We ran r²SCAN on WCo$_{2}$Ni in P4/mmm and found that its unscreened Drude plasma energy is 2.52 eV, its lowest unscreened intraband plasma energy over electric-field directions is 2.39 eV, its lowest-energy plasmon is 17.45 eV, its solar absorptance α$_{s}$ (opaque) is 35 %, its daylight transmission at 10 nm thickness is 9 % and its energy width ΔE of the hyperbolic window is 0.00 eV.
We ran r²SCAN on V$_{2}$RhPd in P4/mmm and found that its unscreened Drude plasma energy is 5.48 eV, its lowest unscreened intraband plasma energy over electric-field directions is 4.92 eV, its lowest-energy plasmon is 8.91 eV, its −Re(ε)/Im(ε) at a wavelength of 633 nm is 0.14, its solar absorptance α$_{s}$ (opaque) is 35 % and its daylight transmission at 10 nm thickness is 12 %.
We ran r2SCAN+rVV10 on CuZn$_{2}$SnSe$_{4}$ in I$\bar{4}$2m and found that its unscreened Drude plasma energy is 2.10 eV, its lowest unscreened intraband plasma energy over electric-field directions is 1.09 eV, its lowest-energy plasmon is 0.72 eV, its onset of interband transitions is 0.87 eV, its width of the transparency window above the plasmon is 0.14 eV and its solar absorptance α$_{s}$ (opaque) is 73 %.
We ran r2SCAN+rVV10 on Ba$_{4}$RhAuZn$_{2}$ in P$\bar{6}$m2 and found that its unscreened Drude plasma energy is 2.15 eV, its lowest unscreened intraband plasma energy over electric-field directions is 2.08 eV, its lowest-energy plasmon is 4.39 eV, its width of the transparency window above the plasmon is 0.00 eV, its −Re(ε)/Im(ε) at a wavelength of 633 nm is 0.41 and its solar absorptance α$_{s}$ (opaque) is 43 %.
When CaNi$_{2}$Ir$_{3}$ in P6/mmm is calculated with r²SCAN, the unscreened Drude plasma energy is 4.99 eV, the lowest unscreened intraband plasma energy over electric-field directions is 4.21 eV, the lowest-energy plasmon is 9.75 eV, the −Re(ε)/Im(ε) at a wavelength of 633 nm is 0.30, the solar absorptance α$_{s}$ (opaque) is 29 % and the daylight transmission at 10 nm thickness is 14 %.
We ran r²SCAN on SrCu$_{2}$Ag$_{3}$ in P6/mmm and found that its unscreened Drude plasma energy is 6.26 eV, its lowest unscreened intraband plasma energy over electric-field directions is 5.24 eV, its −Re(ε)/Im(ε) at a wavelength of 633 nm is 2.1, its solar absorptance α$_{s}$ (opaque) is 25 %, its daylight transmission at 10 nm thickness is 51 % and its energy width ΔE of the hyperbolic window is 0.00 eV.
We ran r²SCAN on ScZr$_{3}$P$_{4}$ in P2/c and found that its unscreened Drude plasma energy is 4.60 eV, its lowest unscreened intraband plasma energy over electric-field directions is 4.06 eV, its lowest-energy plasmon is 18.49 eV, its solar absorptance α$_{s}$ (opaque) is 46 %, its daylight transmission at 10 nm thickness is 44 % and its energy width ΔE of the hyperbolic window is 0.00 eV.
When SrRh$_{3}$Sn$_{2}$ in P6/mmm is calculated with r²SCAN, the unscreened Drude plasma energy is 4.48 eV, the lowest unscreened intraband plasma energy over electric-field directions is 2.55 eV, the lowest-energy plasmon is 13.61 eV, the −Re(ε)/Im(ε) at a wavelength of 633 nm is 0.62, the solar absorptance α$_{s}$ (opaque) is 40 % and the daylight transmission at 10 nm thickness is 37 %.
When rock salt VC is calculated with r²SCAN, the unscreened Drude plasma energy is 6.29 eV, the lowest-energy plasmon is 12.75 eV, the solar absorptance α$_{s}$ (opaque) is 43 %, the daylight transmission at 10 nm thickness is 14 % and the ⟨ε$_{2}$^inter⟩ (800–2500 nm) is 9.1.
We ran r²SCAN on CaBi(AsO$_{4}$)$_{2}$ in I$\bar{4}$ and found that its unscreened Drude plasma energy is 1.62 eV, its lowest unscreened intraband plasma energy over electric-field directions is 0.98 eV, its solar absorptance α$_{s}$ (opaque) is 82 %, its daylight transmission at 10 nm thickness is 85 %, its energy width ΔE of the hyperbolic window is 0.07 eV and its ⟨ε$_{2}$^inter⟩ (800–2500 nm) is 6.0.
We ran r²SCAN on Sc$_{3}$Pt$_{4}$Zn in P4/mmm and found that its unscreened Drude plasma energy is 5.62 eV, its lowest unscreened intraband plasma energy over electric-field directions is 2.80 eV, its lowest-energy plasmon is 12.31 eV, its −Re(ε)/Im(ε) at a wavelength of 633 nm is 0.14, its solar absorptance α$_{s}$ (opaque) is 41 % and its daylight transmission at 10 nm thickness is 36 %.
When Zr$_{8}$C$_{2}$O in C2/m is calculated with r²SCAN, the unscreened Drude plasma energy is 2.42 eV, the lowest unscreened intraband plasma energy over electric-field directions is 2.00 eV, the lowest-energy plasmon is 16.97 eV, the solar absorptance α$_{s}$ (opaque) is 46 %, the daylight transmission at 10 nm thickness is 26 % and the energy width ΔE of the hyperbolic window is 0.00 eV.
When Sc$_{3}$CF$_{3}$ in R$\bar{3}$ is calculated with r2SCAN+rVV10, the unscreened Drude plasma energy is 1.98 eV, the lowest unscreened intraband plasma energy over electric-field directions is 0.74 eV, the lowest-energy plasmon is 0.92 eV, the width of the transparency window above the plasmon is 0.00 eV, the solar absorptance α$_{s}$ (opaque) is 68 % and the daylight transmission at 10 nm thickness is 62 %.
When Sr$_{2}$Ir$_{4}$Ge$_{3}$As in P$\bar{4}$m2 is calculated with r²SCAN, the unscreened Drude plasma energy is 3.63 eV, the lowest unscreened intraband plasma energy over electric-field directions is 1.77 eV, the lowest-energy plasmon is 16.89 eV, the −Re(ε)/Im(ε) at a wavelength of 633 nm is 0.33, the solar absorptance α$_{s}$ (opaque) is 42 % and the daylight transmission at 10 nm thickness is 32 %.
When PaHCl in R$\bar{3}$m is calculated with r2SCAN+rVV10, the unscreened Drude plasma energy is 2.58 eV, the lowest unscreened intraband plasma energy over electric-field directions is 0.35 eV, the lowest-energy plasmon is 11.75 eV, the −Re(ε)/Im(ε) at a wavelength of 633 nm is 0.12, the solar absorptance α$_{s}$ (opaque) is 55 % and the daylight transmission at 10 nm thickness is 47 %.
We ran r²SCAN on YbCo$_{2}$Si$_{2}$ in I4/mmm and found that its unscreened Drude plasma energy is 3.68 eV, its lowest unscreened intraband plasma energy over electric-field directions is 3.17 eV, its lowest-energy plasmon is 17.61 eV, its −Re(ε)/Im(ε) at a wavelength of 633 nm is 0.24, its solar absorptance α$_{s}$ (opaque) is 44 % and its daylight transmission at 10 nm thickness is 38 %.
When Zr$_{9}$Mo$_{4}$Ru in P6$_{3}$/mmc is calculated with r²SCAN, the unscreened Drude plasma energy is 2.27 eV, the lowest unscreened intraband plasma energy over electric-field directions is 2.19 eV, the lowest-energy plasmon is 10.56 eV, the −Re(ε)/Im(ε) at a wavelength of 633 nm is 0.17, the solar absorptance α$_{s}$ (opaque) is 36 % and the daylight transmission at 10 nm thickness is 16 %.
We ran r²SCAN on SrLa$_{2}$Zn$_{9}$ in R$\bar{3}$m and found that its unscreened Drude plasma energy is 4.35 eV, its lowest-energy plasmon is 11.70 eV, its −Re(ε)/Im(ε) at a wavelength of 633 nm is 0.40, its solar absorptance α$_{s}$ (opaque) is 31 %, its daylight transmission at 10 nm thickness is 21 % and its energy width ΔE of the hyperbolic window is 0.00 eV.
When Ba$_{2}$In$_{7}$Ge in P$\bar{4}$m2 is calculated with r²SCAN, the unscreened Drude plasma energy is 4.18 eV, the lowest unscreened intraband plasma energy over electric-field directions is 1.75 eV, the lowest-energy plasmon is 10.61 eV, the −Re(ε)/Im(ε) at a wavelength of 633 nm is 0.08, the solar absorptance α$_{s}$ (opaque) is 38 % and the daylight transmission at 10 nm thickness is 19 %.
When Hf$_{2}$TiFe$_{3}$ in P4/mmm is calculated with r²SCAN, the unscreened Drude plasma energy is 3.47 eV, the lowest unscreened intraband plasma energy over electric-field directions is 3.13 eV, the lowest-energy plasmon is 16.00 eV, the solar absorptance α$_{s}$ (opaque) is 46 %, the daylight transmission at 10 nm thickness is 17 % and the energy width ΔE of the hyperbolic window is 0.00 eV.
When La$_{6}$P$_{2}$NTe$_{3}$ in C2/m is calculated with r2SCAN+rVV10, the unscreened Drude plasma energy is 3.00 eV, the lowest unscreened intraband plasma energy over electric-field directions is 2.04 eV, the lowest-energy plasmon is 14.25 eV, the solar absorptance α$_{s}$ (opaque) is 66 %, the daylight transmission at 10 nm thickness is 61 % and the energy width ΔE of the hyperbolic window is 0.36 eV.
When ScZn2Si2 in C2/m is calculated with r²SCAN, the unscreened Drude plasma energy is 5.07 eV, the lowest unscreened intraband plasma energy over electric-field directions is 3.31 eV, the lowest-energy plasmon is 15.05 eV, the solar absorptance α$_{s}$ (opaque) is 43 %, the daylight transmission at 10 nm thickness is 23 % and the energy width ΔE of the hyperbolic window is 0.00 eV.
When Sr$_{2}$Al$_{2}$Ge$_{2}$P in C2/m is calculated with r²SCAN, the unscreened Drude plasma energy is 2.83 eV, the lowest unscreened intraband plasma energy over electric-field directions is 1.60 eV, the lowest-energy plasmon is 13.38 eV, the solar absorptance α$_{s}$ (opaque) is 58 %, the daylight transmission at 10 nm thickness is 34 % and the energy width ΔE of the hyperbolic window is 0.25 eV.
We ran r²SCAN on Zr$_{6}$PtGa in Pm$\bar{3}$ and found that its unscreened Drude plasma energy is 3.38 eV, its lowest-energy plasmon is 16.40 eV, its −Re(ε)/Im(ε) at a wavelength of 633 nm is 0.56, its solar absorptance α$_{s}$ (opaque) is 34 %, its daylight transmission at 10 nm thickness is 19 % and its ⟨ε$_{2}$^inter⟩ (800–2500 nm) is 51.
When SrCa$_{2}$P in R$\bar{3}$m is calculated with r2SCAN+rVV10, the unscreened Drude plasma energy is 1.84 eV, the lowest unscreened intraband plasma energy over electric-field directions is 1.64 eV, the lowest-energy plasmon is 9.37 eV, the −Re(ε)/Im(ε) at a wavelength of 633 nm is 0.24, the solar absorptance α$_{s}$ (opaque) is 59 % and the daylight transmission at 10 nm thickness is 67 %.
When CaLaPt8B2 in P6/mmm is calculated with r²SCAN, the unscreened Drude plasma energy is 3.86 eV, the lowest unscreened intraband plasma energy over electric-field directions is 3.02 eV, the lowest-energy plasmon is 12.38 eV, the −Re(ε)/Im(ε) at a wavelength of 633 nm is 0.14, the solar absorptance α$_{s}$ (opaque) is 40 % and the daylight transmission at 10 nm thickness is 23 %.
We ran r²SCAN on Sr$_{5}$Nb$_{5}$O$_{17}$ in Pnnm and found that its unscreened Drude plasma energy is 1.41 eV, its lowest unscreened intraband plasma energy over electric-field directions is 0.15 eV, its lowest-energy plasmon is 1.17 eV, its width of the transparency window above the plasmon is 2.83 eV, its solar absorptance α$_{s}$ (opaque) is 80 % and its daylight transmission at 10 nm thickness is 97 %.
We ran r²SCAN on MgIr3Ga2 in P4/mmm and found that its unscreened Drude plasma energy is 6.00 eV, its lowest unscreened intraband plasma energy over electric-field directions is 5.58 eV, its lowest-energy plasmon is 19.86 eV, its solar absorptance α$_{s}$ (opaque) is 44 %, its daylight transmission at 10 nm thickness is 30 % and its energy width ΔE of the hyperbolic window is 0.00 eV.
We ran r²SCAN on MgPdCuGe in F$\bar{4}$3m and found that its unscreened Drude plasma energy is 6.73 eV, its lowest-energy plasmon is 16.00 eV, its solar absorptance α$_{s}$ (opaque) is 37 %, its daylight transmission at 10 nm thickness is 28 % and its ⟨ε$_{2}$^inter⟩ (800–2500 nm) is 15.
We ran r²SCAN on Ni$_{8}$N in Fm$\bar{3}$m and found that its unscreened Drude plasma energy is 2.96 eV, its −Re(ε)/Im(ε) at a wavelength of 633 nm is 0.35, its solar absorptance α$_{s}$ (opaque) is 35 %, its daylight transmission at 10 nm thickness is 24 % and its ⟨ε$_{2}$^inter⟩ (800–2500 nm) is 53.
When YPd$_{5}$Au$_{2}$ in Pbam is calculated with r²SCAN, the unscreened Drude plasma energy is 3.82 eV, the lowest unscreened intraband plasma energy over electric-field directions is 2.96 eV, the −Re(ε)/Im(ε) at a wavelength of 633 nm is 0.25, the solar absorptance α$_{s}$ (opaque) is 40 %, the daylight transmission at 10 nm thickness is 26 % and the energy width ΔE of the hyperbolic window is 0.00 eV.
We ran r²SCAN on HfRh$_{3}$Al$_{2}$ in P4/mmm and found that its unscreened Drude plasma energy is 5.08 eV, its lowest unscreened intraband plasma energy over electric-field directions is 4.68 eV, its lowest-energy plasmon is 15.76 eV, its −Re(ε)/Im(ε) at a wavelength of 633 nm is 0.01, its solar absorptance α$_{s}$ (opaque) is 44 % and its daylight transmission at 10 nm thickness is 27 %.